non-crystalline In–Ga–Zn oxide with [In]:[Ga]:[Zn] = 1:1:4, random atom, no defects by r2SCAN ΔSCF (remark: not checked against measurements; a learned potential made the glass) => maximum ΔE_B(In 3d) over 12 sites, referenced to the mean for In in the defect-free film 0.35 eV, 1σ spread of the In 3d core-level binding-energy shift over 12 sites 0.20 eV, In 3d ⟨ΔE_b⟩ over the 9 sites with bonds to 5 O (zero at the mean In binding energy of the film without defects) -0.03 eV, In 3d ⟨ΔE_b⟩ over the 3 sites with bonds to 6 O (zero at the mean In binding energy of the film without defects) -0.09 eV, O 1s core-level shift (CLS) averaged over 48 sites and referenced to the mean O binding energy in the defect-free film -0.03 eV, O 1s core-level binding energy shift relative to the O average in the defect-free film (minimum over 48 sites) -0.64 eV
AlN, complex of a H interstitial and Zr on the Al site, charge +1, spin 1/2, about Cs symmetry, nucleus: N with 4 Al at 1.89 to 1.90 Å, 2.29 Å from the atom with the most spin by DD-PBE0 on HSE06 geometries (remark: this charge is never the stable one) => ¹⁴N isotropic hyperfine coupling constant 8.49 MHz, ¹⁴N anisotropic hyperfine constant b (A∥ = a + 2b) 3.67 MHz, C_Q(¹⁴N) -0.10 MHz, integrated spin magnetization in the atom's Voronoi volume 0.066 electrons
AlH2(CH3O)* → AlH2* + CH3O* step on Al-terminated D0₂₃ ZrAl3(110) by optB88-vdW//rev-vdW-DF2 (remark: this method puts whole depositions too far uphill) => reaction energy with each species adsorbed separately 0.29 eV
gaseous SiF(OSiH3), name: fluoro(siloxo)silicon by G0W0@ωB97X-D3(BJ)//ωB97X-D3(BJ) => negative of the energy of occupied level 7 relative to vacuum, counted from the highest, degenerate levels grouped 16.4 eV, negative of the energy of occupied level 8 relative to vacuum, counted from the highest, degenerate levels grouped 18.1 eV, negative of the energy of occupied level 9 relative to vacuum, counted from the highest, degenerate levels grouped 19.8 eV
adsorbed PH3 on clean NiO(100), non-dissociative adsorption, θ = 0.73 nm⁻² by r2SCAN+rVV10 (remark: not checked against measurements; no Hubbard U) => binding energy to the surface (negative if bound) -0.82 eV
isolated slab with 6 metal-atom layers built from bulk antipolar Pbca HfO2 in the (100) orientation, hkl in the 10.0 × 5.2 × 5.0 Å cell setting, 2 NH3/26 Å² adsorbed on each face by one-shot HSE06 on r2SCAN+rVV10 orbitals and geometries (remark: this method missed its lab check; sensitive to the arrangement of H; the k-mesh can miss a band edge) => E_vac − E_VBM(bulk) averaged over both surfaces 5.39 eV
otherwise H-terminated Si(001)-(2×1) with rebonded SB steps, reaction SiH2CH3* + H* → SiH2* + CH4(g) (elimination from an adsorbed fragment; the group's CH3 leaves with the other site's H) at two neighbouring rebonded atoms at a step's foot (Si-SiH2CH3 and Si-H), periodic surface cell, 4.73 nm² by r2SCAN+rVV10 => zero-point correction to the activation barrier, from the start of the path -0.05 eV
pristine GaN(10-10), surface Ga atom (bonded to 3 N, and to C of the adsorbate; 0.1 Å above the adsorbate-free surface's top heavy atom; one of 2 alike) beside reacted AlEt3 (split into C2H5Al (on Ga and N) and 2 × C2H5 (on Ga)), adsorption density 1.01 nm⁻² by r2SCAN+rVV10 (remark: other products may be lower) => distance from Ga to its nearest bonded N neighbour 1.96 Å, max. Ga-N bond distance 2.03 Å, Ga(surface)-C(adsorbate) bond distance 1.99 Å
*CH3CHCH2 → *CH2CHCH2 + *H on CO*-precovered Ir(211), 7.3 CO* nm⁻², cell cross-section 1.09 nm^2 by rev-vdW-DF2 (remark: this method missed its lab check on clean surfaces' barriers; the layer rearranges into a higher form than its reference, and a lower one may exist; the layer has a lower arrangement that the search missed; the barrier may be too high, as the path starts above the reactants' lowest state) => activation energy from the adsorbed reactant 0.42 eV
alpha-quartz SiO2 in P3221, complex of a Li interstitial and Mg on the Si site, charge +1, spin 1, about C2 symmetry, nucleus: O with 1 Si at 1.68 Å and 1 Mg at 1.96 Å, with the most spin, mean of 2 alike by HSE06 (remark: the ground state is unsure) => ¹⁷O HFC principal value A_ii (lowest in magnitude) 43.0 MHz, ¹⁷O HFC principal value A_ii (second largest in magnitude) 43.2 MHz, ¹⁷O principal hyperfine coupling constant (largest in magnitude) -151 MHz, core-polarization contribution to the ¹⁷O isotropic hyperfine coupling constant 54.0 MHz
amorphous InGaZnO4 generated with a cooling rate of 270 K/ps, O atom (bonded to 1 In, 1 Ga and 2 Zn; 3.66 Å from the defect) at interstitial H (charge -1; as a hydroxyl; nearest metals In at 2.4 Å, In at 2.6 Å, Zn at 2.6 Å, Zn at 2.8 Å and Ga at 2.9 Å) by LAK on r2SCAN geometries (remark: such values missed their lab check; a learned potential made the glass; it may ionize in a larger cell; metals trap two of the electrons, and in HSE06 such forms are almost never as stable as charge +1; includes a lasting rearrangement of the glass) => C_Q(¹⁷O) -2.35 MHz
thermal Cu ALD on Cu(111) (Cu(acac)2 + (CH3)2NNH2), doses: 10 Pa for 2 s then 100 Pa for 10 s, with 5 s purges, acac: acetylacetonate by a mean-field microkinetic model on RPBE//rev-vdW-DF2 (worse than guessing on published processes) (remark: this model missed its lab check; the precursor already loosens a ligand as it lands; the model has no sink for the precursor's carbon, so any that stays limits growth; saturation is unsure, as dense layers rebuild the surface; no growth of Cu; that may be false, as this functional puts deposition too far uphill) => net GPC (Cu, 100 °C) 0.00 atoms/nm², net GPC (Cu, 200 °C) 0.00 atoms/nm², net GPC (Cu, 300 °C) 0.00 atoms/nm², net GPC (Cu, 400 °C) 0.00 atoms/nm²
one Se atom on free-standing monolayer 1H-MoS2 with O in place of one S of the upper face by r2SCAN+rVV10 (remark: r2SCAN+rVV10 missed the one such barrier measured; bonds of the sheet break open; new bonds form within the sheet; the atom probably desorbs more easily than it passes) => penetration barrier from the landing site, approaching from above 7.28 eV, ΔE‡ for passage from below, landing-site reference 7.28 eV
bare Ru(0001), C atom (bonded to H, O and 2 C; C-O 1.43 Å, C-C 1.51 to 1.52 Å; one of 3 alike) of intact adsorbed Hf(OiPr)4, coverage 0.63 per nm² by r2SCAN ΔSCF on r2SCAN+rVV10 geometries (remark: not checked against measurements) => core-level C 1s binding-energy shift (relative to C bonded to H, O and 2 C in gaseous Hf(OiPr)4, after adding the adsorbate-free surface's work function) -0.46 eV, initial-state part of the C 1s shift (relative to C bonded to H, O and 2 C in gaseous Hf(OiPr)4, after adding the adsorbate-free surface's work function) 1.53 eV, final-state (screening) part of the C 1s shift (relative to C bonded to H, O and 2 C in gaseous Hf(OiPr)4, after adding the adsorbate-free surface's work function) -1.99 eV
isolated Rh adatom on Mg(0001) by r2SCAN+rVV10 => minimum adatom–Mg distance at the TS of the lowest-barrier hop 2.38 Å, transition-state height above the clean surface's topmost atom, for the lowest-barrier hop 1.40 Å, absolute value of the Hirshfeld-projected spin moment on the adatom, easiest-hop TS 0.00 Bohr magnetons
amorphous In-Ga-Zn oxide (In:Ga:Zn = 3:1:1), O atom (bonded to 1 In and 2 Ga at 1.82 to 2.08 Å), defect-free, quenched sample 8 by HSE06 on r2SCAN geometries (remark: such values missed their lab check; a learned potential made the glass) => C_Q(¹⁷O) 6.02 MHz
sapphire (Al2O3), complex of the O self-interstitial and Hf on the Al site, charge 0, spin 1/2, about C1 symmetry, nucleus: Al with 6 O at 1.84 to 2.00 Å, 1.84 Å from the atom with the most spin by HSE06 (remark: this charge is never the stable one; the isotropic part lacks core polarization) => smallest-magnitude principal value of the ²⁷Al hyperfine tensor -13.8 MHz, intermediate-magnitude principal component of A(²⁷Al) -16.8 MHz, largest-magnitude principal component of A(²⁷Al) -16.8 MHz
aqueous-phase scission of the titanium–oxygen bond in TiF3-OTi(OH)3 (a molecular model for TiO2) by HCl, 3 additional explicit water molecules, 1 M preassociated etchant, incoming ligand binds to the metal first by PBE0-D3(BJ)/SMD//B3LYP-D4 (remark: this method missed its lab check; the change with temperature is unreliable; the metal has fewer neighbors than in many solids, so may react far more easily than its film; the metal may hold too few waters; ωB97M-V's barriers on metals are below measured ones; forms with a further bridge, which can be much lower, were left out) => log10 of the Eyring rate constant per bond (s⁻¹) at 80 °C and 1 M preassociated etchant 4.1
Mo(110) with adsorbed WOCl4 and no other surface species or termination layer, coverage 0.89 per nm², reacted: split into WOCl3 (on Mo) and Cl (on Mo), 1 W-Cl bond opened by rev-vdW-DF2 (remark: the same calculation in r2SCAN+rVV10 missed its lab check; other products may be lower) => reactive adsorption energy from the gas (negative if exothermic) -5.93 eV
rhombohedral perovskite AlLaO3, Sb on the Al site, charge +2, atom: Al with 6 O at 1.87 to 1.93 Å, 3.8 Å from the defect by r2SCAN => net Bader charge on Al in the ground state 2.52 e, change in Al Bader charge relative to the perfect crystal 0.00 e
amorphous In-Zn oxide (In:Zn = 5:1), O atom (bonded to 3 In; to 4 In without the defect; 3.02 Å from the defect) at an O vacancy (charge 0; the missing O was bonded to 3 In; nearest metals In at 1.5 Å, In at 1.9 Å, In at 2.7 Å, In at 2.8 Å and Zn at 2.9 Å) by r2SCAN (remark: such values missed their lab check; a learned potential made the glass) => C_Q(¹⁷O) 1.93 MHz, electric field gradient asymmetry parameter 0.67
4H-SiC, complex of Ga on the Si site and a C antisite on the Si site, 4H polytype, charge -1, Cs symmetry, local vibrational mode: the 2nd highest of 4, mostly of atoms other than the defect's C, in a phonon gap by r2SCAN (remark: its lab check passed, but had no case like this) => harmonic vibrational frequency 698 cm^-1
S-decorated regular Si-Si bond near the Si4O5N2/Si(001) interface, 0.1 Å deep in a-Si4O5N2, measured from interface 2 by HSE06 (remark: one site in one model; the passivant doesn't stay bonded at the defect) => total spin moment in charge state 0 0.00 Bohr magnetons, length of the shortest bond formed by the S atom, with Si, charge state 0 2.135 Å, IAO charge of the S atom, charge state 0 -0.44 e
AlF3/α-AlF3(01-12) with one AlF3 unit added, ligand transfer F* + Al(CH3)3 → CH3* + AlF(CH3)2, which hands CH3 to the added Al atom (originally bonded to 5 F; already with 2 CH3 in place of as many F), 1.92 nm^2 surface supercell by ωB97M-V//r2SCAN+rVV10 (remark: not checked against measurements; other bonds change too) => reaction energy before product desorption, relative to the separated reactants -1.11 eV
MgZn7Se8 in F-43m, La on Zn's site, an ordered alloy, on the 4b site with 4 Se neighbours at a mean 2.47 Å, with the pure elements as reservoirs by HSE06 (remark: a hybrid suits this metal reservoir poorly; not checked against measurements) => formation energy with the Fermi level at midgap -1.69 eV, stable charge state q at midgap E_F 1 e, defect formation energy at the valence band maximum (q = +1) -2.94 eV
zircon (ZrSiO4), complex of Y on the Zr site and P on the Si site, global-minimum configuration found for each charge state by HSE06 (remark: not checked against measurements) => lowest principal value of the force dipole tensor at defect charge q = 0 (positive when it dilates the crystal) 5.2 eV, second-largest principal component of the elastic dipole tensor for charge state 0 (positive if the defect expands the lattice) 9.9 eV, P_1 in the 0 charge state (elastic dipole principal values ordered P_1 ≥ P_2 ≥ P_3, positive for dilatation of the crystal) 10.0 eV
amorphous Ga-Zn mixed oxide with a molar Ga-to-Zn ratio of 1:5, O atom (bonded to 1 Ga and 2 Zn; 3.78 Å from the defect) at an O vacancy with one H 2.5 Å away (charge -1; as H on metal; the missing O was bonded to 1 Ga and 3 Zn; the metals nearest to the vacant site are Ga at 1.6 Å, Zn at 1.6 Å, Zn at 1.7 Å, Zn at 2.5 Å and Ga at 3.2 Å) by r2SCAN (remark: not checked against measurements; a learned potential made the glass; metals trap two of the electrons, and in HSE06 such forms are almost never as stable as charge +1; without the cell's charged background, about 0.2 eV higher per unit of positive charge; with the core hole its sign may differ) => O 1s binding energy shift in the initial-state approximation, relative to the O mean in the pristine film -0.22 eV, initial-state chemical shift of the O 1s XPS binding energy from the same atom's defect-free value -0.04 eV
rutile SnO2, Re on the Sn site, global-minimum configuration found for each charge state by DD-r2SCAN (remark: not checked against measurements) => relaxation volume (charge state +1, electron reservoir at the VBM) -3.9 Å3, relaxation volume for q = +1, E_F at the CBM 4.7 Å3
gaseous Ta(NtBu)Cl, name: (tert-butylimido)chlorotantalum by binary-encounter-Bethe (BEB) theory on G0W0 levels//ωB97X-D3(BJ) (remark: not checked against measurements; spin-contaminated) => Maxwellian EII rate coefficient at kT_e = 2 eV 1.3e-15 m³/s, Maxwellian EII rate coefficient at kT_e = 3 eV 7.5e-15 m³/s, Maxwellian EII rate coefficient at kT_e = 5 eV 4e-14 m³/s, Maxwellian EII rate coefficient at kT_e = 10 eV 1.8e-13 m³/s
initially unpassivated TiN(100) with sulfur adsorbed to an areal density of 2.8 atoms/nm², reaction 1/2 S2(g) → S(surface), 0.71 nm^2 surface supercell by rev-vdW-DF2//r2SCAN+rVV10 (remark: not checked against measurements; a rebuilt layer, which a real surface needn't reach) => integral reaction energy at this coverage, averaged from zero coverage -1.34 eV, mean energy of reaction for raising the coverage from 1.4 per nm² to this value -1.17 eV
rutile GeO2, Os on the Ge site, global-minimum configuration found for each charge state by HSE06 (remark: the spin is unsure; the supercell may bias an open shell's anisotropy; not checked against measurements) => (+1/0) charge transition level above the VBM at -1.5% hydrostatic volume change 1.682 eV, (+1/0) charge transition level above the VBM at +1.5% hydrostatic volume change 1.692 eV, Fermi level above E_V at which the stable charge state changes between +1 and 0, with -2% biaxial strain in the (001) plane 1.633 eV, Fermi level above E_V at which the stable charge state changes between +1 and 0, with +2% biaxial strain in the (001) plane 1.786 eV, Fermi level above E_V at which the stable charge state changes between +1 and 0, at -1% strain under uniaxial stress along [100] 1.683 eV, Fermi level above E_V at which the stable charge state changes between +1 and 0, at +1% strain under uniaxial stress along [100] 1.704 eV
InP, complex of a P antisite on the In site and Be on the In site, charge -1, Cs symmetry, local vibrational mode: the 6th highest of 13 found about its light atoms by r2SCAN (remark: further local modes may be missing; the cell may be too small; may lie within the host's longitudinal optical band) => KE(defect P)/KE(mode) 0.30, fraction of the mode's kinetic energy on one P atom 2.32 Å from the defect P (larger fraction of 2 such atoms) 0.24, kinetic energy distribution (KED) fraction of the mode for P at 2.32 Å from the defect P (lower-share atom of 2) 0.23, squared amplitude of the normalized mass-weighted eigenvector on a P atom 2.24 Å from the defect Be 0.03, angular deviation from ⟨100⟩ of the motion of the phosphorus atom in the defect 5 deg